crystal; space group; system; theory; result
La6Pd3PtGe4; C2, No. 5; -; PBEsol; "density of electronic states g(E) within roughly 0.4 eV on either side of the Fermi level 0.865 states/eV per atom; La3Pd2Ge2–La3Pt2Ge2 mixing energy (Immm endmembers as reference) 0.617 meV per atom"
Sr8RhAu2; C2/m; (010) surface, 9.6 Å film; HSE06; electron work function 2.42 eV